crystal; case; method; remark; ionisation energy I from bulk E_v (mean of top and bottom faces) [eV]
free-standing Hf0.5Zr0.5O2 slab (parent phase: tetragonal P42/nmc, orientation: (001), cation layers: 6); indexed on a 3.6 × 3.6 × 5.2 Å cell, Hf and Zr in alternate planes, at +1.5% biaxial strain, bare, held to its symmetry; HSE06 on r²SCAN+rVV10 geometries; "this method missed its lab check; keeps its phase only while its symmetry is held; the k-mesh can miss a band edge"; 8.75
substrate-free ZrO2 film 8 cation layers thick, cut parallel to the (011) plane of the monoclinic P21/c crystal; 3 O replaced by 2 F apiece on each surface per 38 Å² cell; r²SCAN+rVV10; "the same calculation in HSE06 missed its lab check; the k-mesh can miss a band edge"; 9.64
substrate-free HfO2 film 6 cation layers thick, cut parallel to the (001) plane of the monoclinic P21/c crystal; after adsorption of 3 H2O per 26 Å² on each of the two surfaces; one-shot HSE06 on r²SCAN+rVV10 orbitals and geometries; "this method missed its lab check; some molecules are loosely bound and turn easily; sensitive to the arrangement of H; the k-mesh can miss a band edge"; 7.75